PBEsol run on monoclinic ordered LuTa₀.₅Nb₀.₅O₄ (space group C2) finished: formation energy per atom = -3.28 eV/atom